Simulation summary

Q: What does binary-encounter-Bethe (BEB) theory on G0W0 levels//ωB97X-D3(BJ) give for gaseous Al(NH2)3 (name: triamidoaluminium) (remark: not checked against measurements)?
A: The electron-impact ionization rate coefficient (Maxwellian electrons, kT = 2 eV) is 4e-16 m³/s, the electron-impact ionization rate coefficient (Maxwellian electrons, kT = 3 eV) is 2.9e-15 m³/s, the electron-impact ionization rate coefficient (Maxwellian electrons, kT = 5 eV) is 1.7e-14 m³/s and the electron-impact ionization rate coefficient (Maxwellian electrons, kT = 10 eV) is 8.4e-14 m³/s.